baddeleyite-type HfO₂, defect pair of a substitutional S impurity at the O site and a substitutional Ta impurity at the Hf site, charge 0, spin 1/2, on the O site with 3 Hf at a mean 2.08 Å, about C1 symmetry, nucleus: Hf with 6 O at 2.04 to 2.34 Å and 1 S at 2.38 Å, 4.43 Å from the atom with the most spin; r2SCAN on HSE06 geometries (remark: hardly checked against measurements for such a metal; the isotropic part lacks core polarization); isotropic ¹⁷⁷Hf hyperfine coupling a 21.4 MHz; axial ¹⁷⁷Hf hyperfine coupling b (A∥ = a + 2b) 1.06 MHz
ordered Hf₀.₅Zr₀.₅O₂ (Pc, #7), defect pair of a substitutional La impurity at the Zr site and a substitutional Y impurity at the Zr site, polar orthorhombic phase, Hf and Zr in alternate (001) planes, charge -1, spin 1/2, about C1 symmetry, nucleus: Hf with 7 O at 2.03 to 2.26 Å, 2.06 Å from the atom with the most spin; r2SCAN on HSE06 geometries (remark: this charge is never the stable one; the isotropic part lacks core polarization); isotropic ¹⁷⁷Hf hyperfine coupling a -22.7 MHz; axial ¹⁷⁷Hf hyperfine coupling b (A∥ = a + 2b) -0.69 MHz